Q: What does ωB97X-D3(BJ) give for gaseous SnI2 (name: tin diiodide)?
A: The tin–iodine distance (centre to ligand) is 2.670 Å and the I–Sn–I interatomic angle is 99 degrees.

Task: estimate the ωB97X-D3(BJ) result for gaseous SnI4 (name: tin tetraiodide).
Answer: tin–iodine distance (centre to ligand) 2.615 Å, smallest I–Sn–I bond angle 109 degrees and ∠(I–Sn–I)_max 110 degrees

Task: estimate the ωB97X-D3(BJ) result for gaseous SnI⁺ (singlet, cation of: tin monoiodide).
Answer: r(Sn-I) 2.548 Å

Task: estimate the ωB97X-D3(BJ) result for gaseous SnI (name: tin monoiodide).
Answer: r(Sn-I) 2.663 Å